Task: estimate the hybrid DFT (HSE06) result for ScZrN [P-6m2] (under biaxial strain of +0.75% in the (11-20) plane).
Answer: DOS within ~0.2 eV of E<sub>F</sub> 0.224 states/eV per atom, strain energy 1.549 meV per atom and ⟨σ<sub>∥</sub>⟩ (tension positive) 2.079 GPa

Q: What does DFT (PBEsol) give for TiWGe<sub>2</sub>Si<sub>2</sub> [C2]?
A: The DOS within ~0.2 eV of E<sub>F</sub> is 0.408 states/eV per atom, the Voigt–Reuss–Hill shear modulus is 108.3 GPa, the Hill-averaged Young's modulus is 267.1 GPa, the free-carrier plasma energy averaged over all directions is 3.311 eV, the orientation-averaged ρλ product is 18.97 10⁻¹⁶ Ω m² and the Poisson's ratio (Hill) is 0.233.

Q: What does DFT (r2SCAN) give for Ti<sub>2</sub>WNi [P4/mmm]?
A: The DOS within ~0.2 eV of E<sub>F</sub> is 0.853 states/eV per atom and the ⟨v<sub>F</sub>⟩ is 3.540 10⁵ m/s.

Task: estimate the vdW-DF2 result for CoNiB<sub>2</sub> [Pmn2<sub>1</sub>].
Answer: DOS within ~0.2 eV of E<sub>F</sub> 0.495 states/eV per atom

Task: estimate the r2SCAN+D3(BJ) result for BaInSi2Ge [Imm2].
Answer: DOS within ~0.2 eV of E<sub>F</sub> 0.325 states/eV per atom

Task: estimate the AM05 result for MnGaGe [P4/nmm] (uniaxial strain ε = -0.8% along [100]).
Answer: DOS within ~0.2 eV of E<sub>F</sub> 0.710 states/eV per atom, DOS spin polarization near E<sub>F</sub> -56.62 %, maximum local spin moment 1.718 Bohr magnetons, strain energy 0.292 meV per atom and σ (uniaxial, tension positive) -0.873 GPa
As measured, unstrained MnGaGe (Cu2Sb type, P4/nmm) has an ordered moment of 1.66 μB (for Mn, M(I) site).

Task: estimate the hybrid DFT (HSE06) result for NbSi<sub>2</sub>C<sub>3</sub> [I-4m2].
Answer: DOS within ~0.2 eV of E<sub>F</sub> 0.332 states/eV per atom

Q: What does DFT (r2SCAN) give for SrMgAg<sub>2</sub>Si<sub>2</sub> [P-3m1]?
A: The DOS within ~0.2 eV of E<sub>F</sub> is 0.395 states/eV per atom, the free-carrier plasma energy averaged over all directions is 4.719 eV, the intraband plasma energy for polarisation parallel to the basal plane is 5.022 eV, the free-carrier plasma energy in the c direction is 4.044 eV, the orientation-averaged ρλ product is 15.60 10⁻¹⁶ Ω m² and the bulk resistivity × MFP, basal plane is 14.20 10⁻¹⁶ Ω m².

Q: What does hybrid DFT (HSE06) give for NiPtBi<sub>2</sub> [P-3m1]?
A: The DOS within ~0.2 eV of E<sub>F</sub> is 0.468 states/eV per atom, the ⟨v<sub>F</sub>⟩ is 8.517 10⁵ m/s, the Voigt–Reuss–Hill shear modulus is 35.32 GPa, the Hill-averaged Young's modulus is 95.70 GPa, the stiffness matrix element C11 is 149.3 GPa and the stiffness matrix element C12 is 83.21 GPa.

Task: estimate the HISS result for Ni4AuAl3 [P4/mmm].
Answer: DOS within ~0.2 eV of E<sub>F</sub> 0.315 states/eV per atom

Q: What does rMS-RPBEl give for V<sub>5</sub>Al [Cmmm]?
A: The DOS within ~0.2 eV of E<sub>F</sub> is 1.009 states/eV per atom.

Task: estimate the SCAN+rVV10 result for SrPdCd4 [P-6m2] (on the lattice of SrPdAg4).
Answer: DOS within ~0.2 eV of E<sub>F</sub> 0.489 states/eV per atom

Task: estimate the DFT (PBEsol) result for Sc3PdGa3Ge2 [P-62m].
Answer: DOS within ~0.2 eV of E<sub>F</sub> 0.459 states/eV per atom, Voigt–Reuss–Hill shear modulus 46.97 GPa, Hill-averaged Young's modulus 122.4 GPa, stiffness matrix element C11 144.6 GPa, stiffness matrix element C12 90.94 GPa and stiffness matrix element C13 70.20 GPa

Q: What does hybrid DFT (HSE06) give for Cu<sub>2</sub>AgAl<sub>3</sub> [P4/mmm]?
A: The DOS within ~0.2 eV of E<sub>F</sub> is 0.265 states/eV per atom.

Task: estimate the optB88-vdW result for Sc<sub>3</sub>As<sub>2</sub>S [Immm].
Answer: DOS within ~0.2 eV of E<sub>F</sub> 0.320 states/eV per atom

Q: What does DFT (PBEsol) give for ScYInGa [P4mm] (constrained to the LaYInGa lattice)?
A: The DOS within ~0.2 eV of E<sub>F</sub> is 0.679 states/eV per atom, the ⟨v<sub>F</sub>⟩ is 3.808 10⁵ m/s, the free-carrier plasma energy averaged over all directions is 3.928 eV, the intraband plasma energy for polarisation parallel to the basal plane is 4.031 eV, the free-carrier plasma energy in the c direction is 3.713 eV and the orientation-averaged ρλ product is 15.89 10⁻¹⁶ Ω m².

Task: estimate the DFT (LDA) result for MoIrPt [I4mm].
Answer: DOS within ~0.2 eV of E<sub>F</sub> 0.738 states/eV per atom, ⟨v<sub>F</sub>⟩ 5.119 10⁵ m/s, free-carrier plasma energy averaged over all directions 6.789 eV, intraband plasma energy for polarisation parallel to the basal plane 7.841 eV, free-carrier plasma energy in the c direction 3.912 eV and orientation-averaged ρλ product 6.898 10⁻¹⁶ Ω m²

Task: estimate the BLYP result for V<sub>2</sub>Co [I4/mcm].
Answer: DOS within ~0.2 eV of E<sub>F</sub> 1.228 states/eV per atom

Task: estimate the DFT (r2SCAN) result for Ti<sub>4</sub>VPd<sub>3</sub> [P4/mmm].
Answer: DOS within ~0.2 eV of E<sub>F</sub> 1.114 states/eV per atom

Task: estimate the HISS result for TiAl2 [P21/m] (on the lattice of NiAl2).
Answer: DOS within ~0.2 eV of E<sub>F</sub> 0.516 states/eV per atom

Q: What does DFT (PBEsol) give for AlZrIn6 [P4/mmm] (on the lattice of MgZrIn6)?
A: The DOS within ~0.2 eV of E<sub>F</sub> is 0.370 states/eV per atom.

Q: What does AM05 give for Pd2B [C2/m] (on the lattice of Ni2B)?
A: The DOS within ~0.2 eV of E<sub>F</sub> is 0.233 states/eV per atom.

Q: What does DFT (r2SCAN) give for NiAgCu<sub>3</sub> [Imm2] ((001) in-plane biaxial strain of +3%, no out-of-plane cell relaxation)?
A: The DOS within ~0.2 eV of E<sub>F</sub> is 0.435 states/eV per atom.

Task: estimate the hybrid DFT (HSE06) result for Li<sub>2</sub>Hg<sub>2</sub>PSb [R3m] (uniaxial strain ε = -0.5% along [1-100]).
Answer: DOS within ~0.2 eV of E<sub>F</sub> 0.033 states/eV per atom, strain energy 0.107 meV per atom and σ (uniaxial, tension positive) -0.313 GPa

Task: estimate the DFT (PBEsol) result for TaHfMoS<sub>6</sub> [P3m1].
Answer: DOS within ~0.2 eV of E<sub>F</sub> 0.367 states/eV per atom

Q: What does hybrid DFT (HSE06) give for HfTaNiSi<sub>3</sub> [Amm2]?
A: The DOS within ~0.2 eV of E<sub>F</sub> is 0.312 states/eV per atom, the Voigt–Reuss–Hill shear modulus is 75.93 GPa, the Hill-averaged Young's modulus is 196.2 GPa, the Poisson's ratio (Hill) is 0.292, the polycrystalline longitudinal sound velocity is 5.316 km s⁻¹ and the transverse wave speed c<sub>T</sub> in a polycrystalline solid is 2.883 km s⁻¹.

Task: estimate the AM05+U result for AgCuCl<sub>6</sub> [P312].
Answer: DOS within ~0.2 eV of E<sub>F</sub> 1.054 states/eV per atom

Q: What does DFT (r2SCAN) give for C40 TiSi<sub>2</sub>?
A: The DOS within ~0.2 eV of E<sub>F</sub> is 0.381 states/eV per atom.

Q: What does rev-vdW-DF2 give for HfZr2Se3Te3 [P3m1]?
A: The DOS within ~0.2 eV of E<sub>F</sub> is 0.248 states/eV per atom.

Q: What does WC give for Cu<sub>2</sub>Co<sub>2</sub>PtNi [P4/mmm] (under biaxial strain of +1% in the (001) plane)?
A: The DOS within ~0.2 eV of E<sub>F</sub> is 1.190 states/eV per atom, the DOS spin polarization near E<sub>F</sub> is -71.22 %, the maximum local spin moment is 1.671 Bohr magnetons, the strain energy is 1.404 meV per atom and the ⟨σ<sub>∥</sub>⟩ (tension positive) is 1.109 GPa.

Task: estimate the DFT (PBEsol) result for La<sub>3</sub>GaC [Pm-3m].
Answer: DOS within ~0.2 eV of E<sub>F</sub> 0.789 states/eV per atom, Voigt–Reuss–Hill shear modulus 34.16 GPa, Hill-averaged Young's modulus 86.12 GPa, stiffness matrix element C11 112.5 GPa, stiffness matrix element C12 33.70 GPa and stiffness matrix element C44 31.04 GPa

Task: estimate the MS2 result for Ti2NAs [P63/mmc].
Answer: DOS within ~0.2 eV of E<sub>F</sub> 0.355 states/eV per atom